Computed values

Q: What does GGA-PBEsol give for zinc silicon nitride (ZnSiN$_{2}$) (R3m) (remark: doubtful)?
A: The mean electronic relative permittivity is 6.101.